Simulation summary

At the r2SCAN meta-GGA level, Fe$_{5}$ZrGe (space group P6$_{3}$/mmc) shows a highest magnetic moment on any atom of 2.76 μB, a saturation magnetization of 0.00 T, an absolute spin polarisation at the Fermi level of 0.00 % and an energy by which FM order is favored over the best competing order of -9 meV per magnetic atom.
At the r2SCAN meta-GGA level, MnCu$_{2}$Te$_{2}$ (space group P$\bar{3}$m1) shows a formation energy from the elements of -0.2 eV per atom.